m-ZrO₂, Cr_Zr, spin-1/2 center with charge +1 and roughly C1 symmetry; DFT-HSE06; spin population summed over all Cr atoms 1.19 electrons; spin population summed over all O atoms -0.20 electrons; spin population summed over all Zr atoms 0.02 electrons